Calculated properties

[ωB97M-V//ωB97X-D3(BJ)] gaseous MnF, name: manganese monofluoride: Mn(4s) character of the hole left by vertical ionisation = 76 %, F(2p) character of the hole left by vertical ionisation = 6 %, proportion of the orbital vacated on vertical ionisation lying outside the occupied shells of the free atoms = 14 %, root-mean-square (RMS) radius of the orbital from which the electron is removed in vertical ionization = 1.7 Å
[ωB97M-V//ωB97X-D3(BJ)] gaseous Mn(OH), name: hydroxomanganese: Mn(4s) character of the hole left by vertical ionisation = 75 %, O(2p) character of the hole left by vertical ionisation = 6 %, proportion of the orbital vacated on vertical ionisation lying outside the occupied shells of the free atoms = 14 %, root-mean-square (RMS) radius of the orbital from which the electron is removed in vertical ionization = 1.7 Å